At the LDA level, Ag9InSnSb (P4mm) (+2.4% uniaxial strain along [110]) shows a D(E) averaged from about 0.4 eV below to about 0.4 eV above EF of 0.319 states/eV per atom.